Calculated properties

formula & symmetry & functional & volume per atom [Å³/atom] \\
\hline
Ta$_3$Mo$_5$ & Im$\bar{3}$m & PBEsol & 16.1 \\